Calculated properties

## alpha-quartz silica [P3_221, No. 154], interstitial carbon atom, charge state 0, C1 symmetry
DFT (r2SCAN) results
bond length r(C–O) in the defect centre: 1.231 angstrom
total magnetic moment (spin contribution): 0 μB